Calculated properties

YScPt₂ in #57 was studied in DFT-r2SCAN, where its magnetic moment equals 0.00 μB/atom.
CrO(OH) in #29 was studied in r2SCAN+rVV10, where its largest atomic magnetic moment equals 2.36 μ_B, its magnetization equals 0.00 T and its energy by which FM order is favored over the best competing order equals -14 meV per magnetic atom.
Within DFT-HSE06, Pb₂ZnWO₆ in #8 is found to have a theoretical band gap of 3.39 eV.
Rb₄SnO₄ in #114 was studied in DFT-PBE, where its theoretical E_g^dir equals 2.31 eV.
Within r2SCAN+rVV10, Mg₃Ge₂H₆Cl₈ in #147 is found to have a magnetic moment of 0.00 μB/atom.
In the lab, Li2HgGeSe4 (orthorhombic, Pmn21) shows a band gap of 2.27 eV. Li₂HgGeSe₄ in #7 was studied in DD-r2SCANH with spin-orbit coupling, where its theoretical band gap equals 2.72 eV.
Li₂NiVO₄ in #8 was studied in r2SCAN linear response, mean field, where its linear-response MFA antiferromagnetic transition temperature T_N equals 380 K.
Within DFT-r2SCAN, α-PbO in #129 is found to have a high-frequency dielectric constant ε_∞ (r2SCAN) of 6.19.